When ThMn2Si2 (space group I4/mmm) (spins 120° spiral) is calculated with DFT (r2SCAN), the computed band gap is 0.00 eV.
When tetragonal MgHfPtZn (space group #131) (+3.6% (001) biaxial strain) is calculated with hybrid DFT (HSE06), the computed band gap is 0.00 eV.